Calculated properties

r2SCAN+rVV10 predicts that Cs3CePm3S8 (space group R-3m) has a cell volume per atom of 32 Å³ per atom.
r2SCAN+rVV10 gives C15H14N2O4 (space group C2/c) an electron effective mass of 5.10 m₀.
DFT-r2SCAN predicts that Ta2Cr3Fe (space group R-3m) has a cell volume per atom of 14 Å³ per atom.
r2SCAN+rVV10 gives Y5GeTe5 (space group C2/m) a maximum ρλ over the transport axes of 51.8 ×10⁻¹⁶ Ω m².
DFT-r2SCAN gives Ni6GaAl2 (space group P-3m1) a R(450 nm) of 48 %, a R(550 nm) of 55 %, a R(633 nm) of 61 % and a R(650 nm) of 62 %.
DFT-r2SCAN predicts that Ti5V (space group Amm2) has a nearest-neighbour Ti–V distance of 2.72 Å and a closest Ti–Ti contact distance of 2.73 Å.
DFT-r2SCAN gives Ga3VO7 (space group R3m) an energy separation ΔE to the next valence band of 0.08 eV.
DFT-r2SCAN predicts that SnVSe2 (space group R-3m) has a cell volume per atom of 23 Å³ per atom.
DFT-r2SCAN gives simmonsite (Na2LiAlF6) an effective mass of electrons at an angle of 7° to the crystallographic a axis of 0.59 m₀ and an electron mass transverse to that direction of 0.60 m₀.
r2SCAN+rVV10 gives LiClF (space group P-1) an avg. Bader charge (Li) of 0.91 e, an avg. Bader charge (Cl) of -0.03 e and an avg. Bader charge (F) of -0.88 e.
DFT-r2SCAN gives Sc6C2NS2 (space group C2/m) a bulk elastic modulus of 120 GPa.
r2SCAN+U gives RbKPuCl6 (space group Cc) a nearest-neighbour Pu–Cl distance of 2.60 Å, a nearest-neighbour K–Cl distance of 3.22 Å and a nearest-neighbour Rb–Cl distance of 3.31 Å.